Computed values

According to PBEsol on HSE06 geometries, platinum on the aluminum site in α-Al₂O₃ (defect charge -2, electron spin 1/2, point symmetry ~C1) (remark: this charge is never the stable one) has a total spin-up minus spin-down population of the Al atoms of 0.02 electrons, a total spin-up minus spin-down population of the O atoms of 0.32 electrons and a total spin-up minus spin-down population of the Pt atoms of 0.65 electrons. According to r2SCAN meta-GGA, germanium on the yttrium site complexed with an oxygen self-interstitial in C-type Y₂O₃ (q = +1, 6-fold coordinated Y site, host Y–O bond lengths 2.25–2.33 Å) (remark: such values missed their lab check) has an initial-state O 1s BE shift vs. pristine bulk (one atom, 1.0 Å from defect center) of 3.40 eV, an initial-state O 1s BE shift vs. pristine bulk (one atom, 2.0 Å from defect center) of 0.93 eV, an initial-state O 1s BE shift vs. pristine bulk (one atom, 2.1 Å from defect center) of 2.69 eV, an O 1s binding energy shift from the defect-free crystal in the initial-state approximation, for one atom 2.2 Å from the defect centre (lower value of 2 site types at this distance) of 0.93 eV, an initial-state O 1s core-level binding energy shift relative to the pristine crystal for an atom 2.2 Å from the defect center (higher value of 2 inequivalent site types at that distance) of 1.17 eV and an initial-state O 1s BE shift vs. pristine bulk (one atom, 2.6 Å from defect center) of 1.20 eV. According to transition-state theory on PBEsol with r2SCAN+rVV10's prefactor, a single Bi adatom at an A step (with a square microfacet) of Au(111) (remark: the same calculation in r2SCAN+rVV10 missed its lab check on barriers) has a hop frequency per pathway along the bottom of the step at 25 °C of 1100 s⁻¹, a hop frequency per pathway along the bottom of the step at 100 °C of 81000 s⁻¹, a hop frequency per pathway along the bottom of the step at 250 °C of 1.1e+07 s⁻¹ and a hop frequency per pathway along the bottom of the step at 400 °C of 1.7e+08 s⁻¹. At the r2SCAN meta-GGA level, (V_N + H) near the interface of polar-oriented Al₀.₂₅Ga₀.₇₅N with overlying Si₃N₄ (Si₃N₄/Al₀.₂₅Ga₀.₇₅N interface #2 (N-polar, (0001̄)), 1.4 Å on the amorphous Si₃N₄ side) (remark: one site in one model; the defect moves or rebonds away from this site; not checked against measurements) shows a H binding energy, EF at the bottom of the Al₀.₂₅Ga₀.₇₅N conduction band, reference interstitial H 5.7 Å into amorphous Si₃N₄, positive when bound of -0.22 eV. At the r2SCAN meta-GGA level, Cd migration by the vacancy mechanism in WC (space group P-6m2) (on W's site, paired with a vacancy of W) shows a cadmium Bader net charge in the minimum-energy state of 0.71 e, a local magnetic moment on Cd in the most stable configuration of 0 μB, a relaxation volume Ω_rel of the lowest-energy state of 3.1 Å3, a shortest Cd-C distance in the lowest-energy state of 2.27 angstrom and a shortest Cd-W distance in the lowest-energy state of 2.94 angstrom. At the HSE06 on r2SCAN+rVV10 geometries level, antipolar orthorhombic (Pbca) ZrO2 with Y on 12.5% of the cation sites and compensating vacancies on 3.12% of the O sites (clamped to the polar phase's (111) plane at +2% biaxial strain, in its own lowest orientation, one quasi-random Zr28Y4O62 cell) (remark: not checked against measurements; the polar phase is strongly distorted; a more distorted form of the stress-free polar phase is lower) shows a highest occupied electronic level measured from that of the polar Pca2_1 film, with energies lined up at the anions of -0.06 eV and an E_CBM − E_CBM(polar Pca21 film), aligned at the anions of 0.18 eV. According to r2SCAN with semicore states, an O atom (bonded to 1 In, 2 Ga and 1 Zn at 1.88 to 2.42 Å) in amorphous In-Ga-Zn-O (In:Ga:Zn = 2:3:1) (pristine structure from quench run 3) (remark: such values missed their lab check; a learned potential made the glass) has a C_Q(¹⁷O) of 3.52 MHz. At the HSE06 hybrid DFT level, gallium on the hafnium site in HfZrO₄ (space group No. 65) (remark: a charge may not be stable; the carriers may be the host's own; the host's gap may be too narrow; not checked against measurements) shows a trap depth Ec − Et (-1/-3) of 0.14 eV. At the PBEsol on HSE06 geometries level, Mg on Ga's site next to interstitial H in zinc-blende GaP (space group F-43m) (charge -1, spin 1/2, about Cs symmetry, nucleus: Ga with 4 P at 2.34 to 2.37 Å and 1 H at 2.61 Å, 3.88 Å from the atom with the most spin, mean of 2 alike) (remark: this charge is never the stable one) shows a net unpaired spin inside the atomic Voronoi polyhedron of 0.012 electrons. According to binary-encounter-Bethe (BEB) theory on G0W0 levels//ωB97X-D3(BJ), gaseous SFBr (name: bromofluorosulfur) (remark: not checked against measurements) has an electron-impact total ionization cross section (TICS) at 10 eV of 0.0510 Å², an electron-impact total ionization cross section (TICS) at 12 eV of 0.375 Å², an electron-impact total ionization cross section (TICS) at 15 eV of 1.43 Å², an electron-impact total ionization cross section (TICS) at 20 eV of 3.26 Å², an electron-impact total ionization cross section (TICS) at 30 eV of 5.89 Å² and an electron-impact total ionization cross section (TICS) at 50 eV of 8.03 Å². According to RPBE//rev-vdW-DF2, HfNI* dissociation to HfI* and N* on HfN(100) with mixed Hf/N termination (remark: this method puts whole depositions too far uphill) has a reaction energy for separately adsorbed reactants and products of 2.85 eV. At the LAK on r2SCAN geometries level, an O atom (bonded to 4 In at 2.17 to 2.23 Å) in indium zinc oxide (amorphous, 5 In per 1 Zn) (pristine structure from quench run 3) (remark: such values missed their lab check; a learned potential made the glass) shows a C_Q(¹⁷O) of 1.42 MHz. At the DD-r2SCAN level, nitrogen on the oxygen site in MgO (space group No. 225) (total spin moment of 1 μB in the +2 charge state and 2 μB in the +1 charge state) (remark: one charge is never the lowest (negative U); such values missed their lab check) shows a structural relaxation energy of the q = +1 state from the atomic positions of the q = +2 state of 6.08 eV. At the r2SCAN with HSE06 band edges level, bismuth on the aluminum site in InAl₃As₄ (space group No. 215) (chemically ordered alloy) shows a zero-phonon line for electron capture in charge state +1 of 1.23 eV, a dFC (electron capture, initial charge state +1) of 0.14 eV, a mean phonon energy ħω for electron capture at q = +1 of 32 meV, a lower bound on the Huang–Rhys factor S for electron capture in charge state +1 of 4.5, a classical energy barrier to non-radiative electron capture by the defect in charge state +1 of 2.06 eV and an emission FWHM at room temperature for electron capture in charge state +1 of 0.22 eV. At the G0W0@ωB97X-D3(BJ)//ωB97X-D3(BJ) level, gaseous Mn(MeCp)(CO)2 (name: dicarbonyl(methylcyclopentadienyl)manganese) (remark: not checked against measurements; a ground state's spin is unsure) shows an ionization energy of occupied level 7, counted from the highest, degenerate levels grouped of 9.2 eV, an ionization energy of occupied level 8, counted from the highest, degenerate levels grouped of 9.2 eV, an ionization energy of occupied level 9, counted from the highest, degenerate levels grouped of 9.8 eV, an ionization energy of occupied level 10, counted from the highest, degenerate levels grouped of 12.9 eV, an ionization energy of occupied level 11, counted from the highest, degenerate levels grouped of 13.6 eV and an ionization energy of occupied level 12, counted from the highest, degenerate levels grouped of 14.0 eV. According to transition-state theory on rev-vdW-DF2//r2SCAN+rVV10, the reaction BCl* → B* + Cl* (decomposition of an adsorbed fragment; the group's Cl moves to a surface Ge atom that is two bonds from its site) bridging the two atoms of one dimer (Ge and Ge) on Si(001)-2×1 topped by a layer of Ge and otherwise clean (simulation cell of area 2.36 nm²) (remark: r2SCAN+rVV10 missed its lab check on barriers; a state with two lone dangling bonds may have a lower, spin-polarized form; the reference surface isn't in its lowest form) has a decadic logarithm of the unimolecular rate constant in s⁻¹ for barrier crossing at 400 °C of 1.9, a decadic logarithm of the unimolecular rate constant in s⁻¹ for barrier crossing at 600 °C of 4.2, a decadic logarithm of the unimolecular rate constant in s⁻¹ for barrier crossing at 800 °C of 5.7 and a decadic logarithm of the unimolecular rate constant in s⁻¹ for barrier crossing at 1000 °C of 6.7.